1. MnFe in P-6m2, (11-20) surface, 8.5 Å film: N12 (remark: doubtful) magnetic moment 0.53 μ_B/atom
2. Pd₅V₂ in C2/c, (001) face, 10.5 Å film: HISS magnetic moment 0.84 μ_B/atom
3. CuNiO₇V₂ in Cc: AM05 (remark: doubtful: the run may have ended in a false, metastable or unconverged electronic or spin state) magnetic moment 0.18 μ_B/atom
4. Fe₂Ga₂S₅ in P-3m1, two-dimensional crystal, 1 layer: rVV10 (remark: not the ground state) magnetic moment 0.80 μ_B/atom
5. CaNi₂O₅ in Pmmn, (100) face, 7.2 Å film: vdW-DF2 magnetic moment 0.25 μ_B/atom
6. BiCl₆CsMn in P312, (11-20) face, 3.4 Å film: HSE magnetic moment 0.56 μ_B/atom
7. VAu3 in P63/mmc, (0001) surface, 9.2 Å film: MS1 (remark: not the ground state) magnetic moment 0.74 μ_B/atom
8. ClNdTe in P4/nmm: v2-sregTM magnetic moment 1.00 μ_B/atom